Calculated properties

Crystal; Case; Theory; Remark; Result
(CH3)3CNH2* → CH3C(CH2)(CH3)NH2* + H* on Ru(0001) precovered with 9.8 O/nm²; 1.02 nm² cell; harmonic transition-state theory on RPBE//rev-vdW-DF2; may be too fast, as any rise to the separated fragments isn't counted; "log10 of the forward rate constant in s⁻¹ (200 °C) 1.3; log10 of the forward rate constant in s⁻¹ (300 °C) 3.3; log10 of the forward rate constant in s⁻¹ (400 °C) 4.6"
reaction Rh(cod)(Cp)* → Rh(cyclo[CH2CH2CHCHCH2CHCHCH])(Cp)* + H* on Rh(111) precovered with 7.6 CO per nm²; 1.57 nm² cell, cod: 1,5-cyclooctadiene; harmonic transition-state theory on r2SCAN+rVV10//rev-vdW-DF2; "the same calculation in rev-vdW-DF2 missed its lab check on clean surfaces' barriers; the barrier may be too high, as the path starts above the reactants' lowest state; the slab's lower magnetic state isn't used; may be too fast, as any rise to the separated fragments isn't counted"; "log10 of the forward rate constant in s⁻¹ (200 °C) 0.7; log10 of the forward rate constant in s⁻¹ (300 °C) 3.0; log10 of the forward rate constant in s⁻¹ (400 °C) 4.6"
the reaction Ir(C2H4)2(acac)* → Ir(C2H4)(acac)* + C2H4* on Ir(211) precovered with 2.2 Si per nm²; 1.82 nm² cell, acac: acetylacetonate; harmonic transition-state theory on r2SCAN+rVV10//rev-vdW-DF2; "the same calculation in rev-vdW-DF2 missed its lab check on clean surfaces' barriers; an adsorbed state may be short-lived; only an estimate, as no saddle converged; may be too fast, as any rise to the separated fragments isn't counted"; "log10 of the forward rate constant in s⁻¹ (200 °C) 5.9; log10 of the forward rate constant in s⁻¹ (300 °C) 7.1; log10 of the forward rate constant in s⁻¹ (400 °C) 7.9"
the reaction SiH3N(CH3)2* → N(CH3)2* + SiH3* on Si-terminated CoSi2(111) precovered with 16.1 Si per nm²; 1.12 nm² cell; harmonic transition-state theory on optB88-vdW//rev-vdW-DF2; "the same calculation in rev-vdW-DF2 missed its lab check on clean surfaces' barriers; may be too fast, as any rise to the separated fragments isn't counted"; "log10 of the forward rate constant in s⁻¹ (200 °C) 8.5; log10 of the forward rate constant in s⁻¹ (300 °C) 9.3; log10 of the forward rate constant in s⁻¹ (400 °C) 9.8; log10 of the reaction probability per collision from the gas (300 °C) -2.7"
reaction Mo(CH2CHCH2)Cp(CO)2* → Mo(CH2CCH2)Cp(CO)2* + H* on Mo(321) precovered with 10.8 H per nm²; 1.67 nm² cell; harmonic transition-state theory on r2SCAN+rVV10//rev-vdW-DF2; "the same calculation in rev-vdW-DF2 missed its lab check on clean surfaces' barriers; an adsorbate's ring lies on the surface, and has nearly left its metal; the barrier may be too low, as DFT didn't follow the whole path; may be too fast, as any rise to the separated fragments isn't counted"; "log10 of the forward rate constant in s⁻¹ (200 °C) 11.3; log10 of the forward rate constant in s⁻¹ (300 °C) 11.7; log10 of the forward rate constant in s⁻¹ (400 °C) 12.0"